Within EAM (force field), trigonal Co2Pt in P-3m1 is found to have an average volume per atom of 12.4 Å3/atom.
Within HSE06 hybrid DFT, rhombohedral LiLaSe2 in R-3m is found to have an average volume per atom of 25.8 Å3/atom.